Computed values

- InTeS (Cmcm): r2SCAN+rVV10 hyperbolic spectral bandwidth Δ(ħω) 1.21 eV, avg. Im ε$_{inter}$ for λ from 800 to 2500 nm 1.9
- Sr2ZnIn3 (Pmm2): r2SCAN volume 29.1 A^3/atom
- NaLiSnAs$_2$ (C2/m): r2SCAN+rVV10 computed smallest direct gap including spin–orbit coupling (SOC) 0.20 eV
- Fe$_3$Ir$_2$ (C2/m): r2SCAN ΔE$_f$ -0.09 eV/atom
- SbP$_5$ (Cm): r2SCAN+rVV10 m$_e$* 0.40 m_0
- K$_3$SnSe$_3$ (P2$_1$/c): r2SCAN+rVV10 m* of holes at 9° from the normal to (100) 0.60 m_0, b-axis hole mass m$_h$,b 1.2 m_0, hole band mass in a direction inclined at 9° to [001] 4.5 m_0
- Tm$_2$Au (Pnma): r2SCAN distance between the nearest thulium and gold atoms 2.83 Å
- Ti$_6$Sb$_2$S (P$\bar{6}$2m): r2SCAN total spin magnetic moment with spin-orbit coupling 1.09 μB per formula unit
- ScZr2Bi (Cmcm): r2SCAN ΔE$_f$ -0.46 eV/atom
- MoFe$_3$Pt$_4$ (Pmma): r2SCAN electronic density of states N(E$_F$) with SO coupling 0.48 per eV per atom
- Ag$_2$MnSbSe$_4$ (Pmn2$_1$): r2SCAN+rVV10 single-crystal elastic constant C44 8.4 GPa, single-crystal elastic constant C55 5.4 GPa, single-crystal elastic constant C66 5.0 GPa
- GdIn (P4/mmm): r2SCAN unsigned quadrupole coupling constant (QCC) of In 279 MHz, maximum indium nuclear quadrupole resonance (NQR) frequency 46.5 MHz
- RuIrS4 (P21/c): r2SCAN electronic density of states N(E$_F$) with SO coupling 0.41 per eV per atom, atomization energy per atom with SOC 4.57 eV/atom
- SrGeTeO$_6$ (P312): r2SCAN ∂E$_g$/∂p 51.7 meV/GPa, computed band-gap deformation potential dE_g/d ln V -5.29 eV, computed direct-gap volume deformation potential a$_V$ -5.59 eV, incompressibility K 102 GPa
- YSe3 (Cmcm): r2SCAN+rVV10 Y 4d orbital occupancy per atom 1.9, Se 4p orbital occupancy per atom 4.3, occupied Se 4p band centre relative to E$_F$ -2.88 eV
- AgCSO$_3$F$_3$ (R$\bar{3}$): r2SCAN+rVV10 O 2p orbital occupancy per atom 4.8, centroid of the occupied O 2p PDOS (E$_{VBM}$ = 0) -4.02 eV, F 2p orbital occupancy per atom 5.1, centroid of the occupied F 2p PDOS (E$_{VBM}$ = 0) -5.99 eV
- K$_2$CoI$_3$Br (P2$_1$/m): r2SCAN+U+rVV10 asymptotic Curie temperature -11 K
- Ca$_2$Mg$_3$Ag$_4$ (Cmce): r2SCAN volume-specific absorption cross-section σ$_{abs}$/V of a small sphere in H₂O (400–700 nm) 27 μm²/μm³, volume-specific absorption cross-section σ$_{abs}$/V of a small sphere in H₂O (700–1350 nm) 2.2 μm²/μm³
- Ba4RhAu (P21/c): r2SCAN mean Bader charge on barium atoms 0.90 e, mean Bader charge on rhodium atoms -1.99 e, mean Bader charge on gold atoms -1.60 e
- La$_2$RhIr$_3$Sb$_4$ (P$\bar{4}$m2): r2SCAN ΔE$_f$ -0.82 eV/atom
- Rb$_2$LaNpO$_6$ (Fm$\bar{3}$m): r2SCAN Rb 4p orbital occupancy per atom 5.9, centroid of the occupied Rb 4p PDOS (E$_{VBM}$ = 0) -9.07 eV, La 5d orbital occupancy per atom 1.2, centroid of the occupied La 5d PDOS (E$_{VBM}$ = 0) -2.29 eV, La 4f orbital occupancy per atom 0.2, centroid of the occupied La 4f PDOS (E$_{VBM}$ = 0) -1.32 eV
- CaFe3O(PO4)3 (P21/m): r2SCAN+U Fe 3d orbital occupancy per atom 5.6, centroid of the occupied Fe 3d PDOS (E$_{VBM}$ = 0) -5.67 eV, P 3p orbital occupancy per atom 1.0, centroid of the occupied P 3p PDOS (E$_{VBM}$ = 0) -5.27 eV, O 2p orbital occupancy per atom 5.1, centroid of the occupied O 2p PDOS (E$_{VBM}$ = 0) -3.02 eV
- Ti2IrAl (F-43m): r2SCAN bulk modulus B 180 GPa
- ScCu$_2$ (I4/mmm): r2SCAN position of the reflectivity dip 710 nm, reflectivity at the bottom of the spectral dip 43 %